Computed values

[PBEsol] Ag3PS4 in Pmn2_1, I substituting for S (I_S) (site 2 of 3), 1 in 16: substitution energy = 0.82 eV